Q: What does MACE-MPA-0+D3(BJ) (machine-learned potential) give for a neutral germanium monovacancy in PtGeTe [P2_13] (24 atoms per supercell, pure elements as reference)?
A: The defect formation energy is 2.54 eV.

Q: What does GGA-PBEsol give for neutral hydrogen in an interstitial position in WPd4 [R-3m] (35 atoms per supercell, pure elements as reference)?
A: The defect formation energy is -0.28 eV.

Q: What does SevenNet-0 (machine-learned potential) give for a neutral O vacancy (site 1 of 2) in SrYO [P-1] (36-atom cell, from the pure elements)?
A: The defect formation energy is 5.81 eV.

Q: What does vdW-DF3-opt2 give for a neutral silver monovacancy in Mg2Y3Ag [P4/mmm] (24 atoms per supercell, pure elements as reference) (remark: doubtful: it includes the strain energy of another functional's geometry)?
A: The defect formation energy is 1.68 eV.

Q: What does mBEEF give for a neutral carbon antisite on the silicon site (site 5 of 7) in Sn2Si7C [R3m] (40 atoms per supercell, pure elements as reference) (remark: doubtful: it includes the strain energy of another functional's geometry)?
A: The defect formation energy is 2.12 eV.

Task: estimate the r²SCAN+SOC result for a neutral aluminum self-interstitial in In3AlP4 [R-3m] (32 atoms per supercell, pure elements as reference) (remark: doubtful: it includes the strain energy of another functional's geometry).
Answer: defect formation energy -0.15 eV

Task: estimate the HSE result for a neutral antimony monovacancy (site 1 of 4) in In4GaPSb4 [Cm] (30 atoms per supercell, pure elements as reference) (remark: doubtful: it includes the strain energy of another functional's geometry).
Answer: defect formation energy 2.85 eV

Q: What does MS1 give for a neutral vanadium monovacancy in MgV2Cl6 [C2/m] (27 atoms per supercell, pure elements as reference) (remark: not the ground state; doubtful: it includes the strain energy of another functional's geometry)?
A: The defect formation energy is 2.16 eV.

Task: estimate the optB88-vdW result for a neutral sodium antisite on the gold site in NaAu3TiTe4 [P-43m] (36 atoms per supercell, pure elements as reference) (remark: doubtful: it includes the strain energy of another functional's geometry).
Answer: defect formation energy -1.01 eV

Q: What does optB88-vdW give for a neutral Ba vacancy in BaSO4 [Pnma] (48-atom cell, from the pure elements) (remark: doubtful: it includes the strain energy of another functional's geometry)?
A: The defect formation energy is 12.46 eV.

Q: What does PET-OMat-S (machine-learned potential) give for a neutral Ta vacancy in TaNi6Ga [P4/mmm] (32-atom cell, from the pure elements)?
A: The defect formation energy is 3.48 eV.

Q: What does vdW-DF3-opt1 give for a neutral Sr vacancy in SrAuF4 [I4/mcm] (24-atom cell, from the pure elements) (remark: doubtful: it includes the strain energy of another functional's geometry)?
A: The defect formation energy is 8.84 eV.

Task: estimate the DFT-LDA result for a neutral thallium monovacancy in PdAgTl2Cl6 [Fm-3m] (40 atoms per supercell, pure elements as reference) (remark: doubtful: it includes the strain energy of another functional's geometry).
Answer: defect formation energy 1.83 eV

Task: estimate the r²SCAN result for a neutral fluorine monovacancy in Ba2OFAt [C2/m] (30 atoms per supercell, pure elements as reference) (remark: doubtful: it includes the strain energy of another functional's geometry).
Answer: defect formation energy 6.52 eV

Task: estimate the r²SCAN result for a neutral copper antisite on the ruthenium site (site 1 of 3) in Ti4TaRu3Cu2 [Cm] (30 atoms per supercell, pure elements as reference).
Answer: defect formation energy 1.21 eV

Task: estimate the r²SCAN+SOC result for a neutral yttrium antisite on the calcium site in CaYSc2Se4 [P2/m] (32 atoms per supercell, pure elements as reference) (remark: doubtful: it includes the strain energy of another functional's geometry).
Answer: defect formation energy 0.47 eV

Q: What does r²SCAN give for a neutral oxygen monovacancy (site 3 of 4) in LaTi2AlO6 [Pmc2_1] (40 atoms per supercell, pure elements as reference)?
A: The defect formation energy is 6.35 eV.

Task: estimate the HSE result for a neutral lanthanum monovacancy (16-fold site) in La2Pd5Zn2 [P4/mmm] (36 atoms per supercell, pure elements as reference) (remark: doubtful: it includes the strain energy of another functional's geometry).
Answer: defect formation energy 3.29 eV

Q: What does GGA-PBEsol give for a neutral Si-on-Bi antisite (site 2 of 2) in La8SiBi5 [I-4] (28-atom cell, from the pure elements)?
A: The defect formation energy is 0.80 eV.

Q: What does r²SCAN give for a neutral As vacancy (site 2 of 6) in In6AlAs6Sb [R3m] (42-atom cell, from the pure elements) (remark: doubtful)?
A: The defect formation energy is 2.83 eV.

Task: estimate the optB88-vdW result for a neutral copper monovacancy (next to 3 Ca and 6 In) in CaCuIn [P31m] (27 atoms per supercell, pure elements as reference) (remark: doubtful: it includes the strain energy of another functional's geometry).
Answer: defect formation energy 0.40 eV

Q: What does mBEEF give for a neutral O interstitial in Sc2S3 [C2/c] (30-atom cell, Sc-rich) (remark: doubtful: it includes the strain energy of another functional's geometry)?
A: The defect formation energy is -0.93 eV.

Q: What does BEEF-vdW give for neutral oxygen in an interstitial position in LaCu2Zn10 [P-1] (26 atoms per supercell, pure elements as reference) (remark: doubtful: it includes the strain energy of another functional's geometry)?
A: The defect formation energy is -2.10 eV.

Q: What does r²SCAN+D3(BJ)-ATM give for a neutral O vacancy (next to 4 La) in La3Y2LuO9 [P3m1] (45-atom cell, from the pure elements)?
A: The defect formation energy is 6.90 eV.